Computed values

TM predicts that the (11-20) facet of radium cadmium arsenide (RaCd2As2) in P-3m1, #164 (4.5-Å-thick slab) has an electron affinity χ of 2.92 eV.

GGA-PBEsol predicts that the (100) facet of strontium gallium aluminum sulfide (SrGaAlS4) in P4/nbm, #125 (11.0-Å-thick slab) has an electron affinity χ of 3.67 eV.

GGA-PBEsol predicts that the (100) facet of Ag1 La1 O1 Se1 in P4/nmm, #129 (8.2-Å-thick slab) has an electron affinity χ of 2.71 eV.

HSE gives the (11-20) facet of In5 N1 P4 in R3m, #160 (4.0-Å-thick slab) an electron affinity χ of 3.47 eV.

HISS predicts that the (11-20) facet of hafnium platinum oxide (HfPt2O6) in P-31m, #162 (10.4-Å-thick slab) has an electron affinity χ of 5.59 eV.

GGA-PBEsol gives the (110) surface of SrCa3Ge2 in Pmc21 (12.8 Å film) an electron affinity χ of 2.24 eV.

sX-LDA gives the (010) facet of aluminum oxide (Al2O3) in C2/c, #15 (11.5-Å-thick slab) an electron affinity χ of 3.52 eV. In experiments on Al2O3 (phase not stated), the electron affinity is 1.35 eV.

rev-vdW-DF2 predicts that a sheet of Hf2S3Te in C2/m (3 layers) (remark: doubtful) has an electron affinity χ of 5.23 eV.

HSE predicts that the (11-20) facet of Mg2 Pb3 S3 Se2 in R-3m, #166 (8.0-Å-thick slab) has an electron affinity χ of 2.97 eV.

MS0 gives the (10-10) facet of magnesium cadmium selenide (MgCd2Se3) in P-3m1, #164 (10.3-Å-thick slab) (remark: doubtful: this method may have relaxed the cell to another structure than the given one) an electron affinity χ of 4.06 eV.

WC gives the (10-11) surface of MgBe2N2 in P-3m1 (13.6 Å film) an electron affinity χ of 1.17 eV.

HISS+SOC gives a sheet of In2PbF4 in I4/mmm (1 layer) an electron affinity χ of 2.46 eV.

r²SCAN gives a sheet of S1 Se1 Sn1 in P2/m, #10 (thickness 1 layer) an electron affinity χ of 5.15 eV.

optPBE-vdW predicts that a sheet of Se2 Te1 in R-3m, #166 (layer count 5) has an electron affinity χ of 5.56 eV.

TASK predicts that the (110) surface of CdSn4Te5 in I4 (7.0 Å film) has an electron affinity χ of 3.31 eV.

HSE predicts that the (010) facet of cesium zinc indium phosphide (CsZnInP2) in C2/m, #12 (8.3-Å-thick slab) has an electron affinity χ of 2.72 eV.